When the aqueous-phase ligand exchange [Cu(C5H7O2)(H2O)4]⁺ + C5H7O2⁻ → [Cu(C5H7O2)2(H2O)] + 3 H2O (ligand, in any protonation state: acetylacetonate) is calculated with r²SCAN-D4/SMD//B3LYP-D4 with 12 explicit outer waters (remark: the same calculation in ωB97M-V/SMD missed its lab check; the method's mean absolute error on like measurements is 2.9 log units), the log10 of the complex formation constant at 25 °C is 10.7.

We ran r²SCAN-D4/SMD//B3LYP-D4 with 12 explicit outer waters on the complexation reaction [Ir(H2O)6]³⁺ + C2H8N2 = [Ir(C2H8N2)(H2O)4]³⁺ + 2 H2O in water (ligand, in any protonation state: ethylenediamine) (remark: the same calculation in ωB97M-V/SMD missed its lab check; the method's mean absolute error on like measurements is 2.9 log units; a structure keeps a stray imaginary mode) and found that its log10 of the complex formation constant at 25 °C is 26.8.

We ran LC-ωPBE-D3(BJ)/SMD//B3LYP-D4 with no outer waters on the aqueous equilibrium [Co(H2O)6]²⁺ + C6H12NO4⁻ ⇌ [Co(C6H12NO4)(H2O)2]⁺ + 4 H2O (ligand, in any protonation state: bicinate) (remark: the same calculation in ωB97M-V/SMD missed its lab check; the method's mean absolute error on like measurements is 10.4 log units) and found that its log10 of the complex formation constant at 25 °C is 20.1.

We ran PBE0-D3(BJ)/SMD//B3LYP-D4 with no outer waters on the aqueous-phase ligand exchange [Co(C5H7O2)(H2O)4]⁺ + C5H7O2⁻ → [Co(C5H7O2)2(H2O)2] + 2 H2O (ligand, in any protonation state: acetylacetonate) (remark: the same calculation in ωB97M-V/SMD missed its lab check; the method's mean absolute error on like measurements is 10.0 log units) and found that its log10 of the complex formation constant at 25 °C is 12.2.